Calculated properties

crystal, symmetry, system, theory, result
hexagonal LaMn6Sn2Ge4(0001) surface, No. 191, slab: large, r2SCAN, meta-GGA (r2SCAN) adsorption energy for *N -0.87 eV; meta-GGA (r2SCAN) adsorption energy for *O -1.54 eV; r2SCAN adsorption energy of N relative to that of O 0.673 eV
rhombohedral CaZr4Se8(0001) surface, No. 166, -, r2SCAN, meta-GGA (r2SCAN) adsorption energy for *N 0.32 eV